Calculated properties

When the zinc-zinc pair (Zn_Ga–Zn_Ga) in wurtzite gallium nitride (charge state 0, S = 1, approximately Cs symmetry) is calculated with r2SCAN on HSE06 geometries (remark: probably depends on the cell's size), the combined contribution of all gallium atoms to the net spin magnetisation is -0.06 electrons, the combined contribution of all nitrogen atoms to the net spin magnetisation is 1.95 electrons and the combined contribution of all zinc atoms to the net spin magnetisation is 0.10 electrons.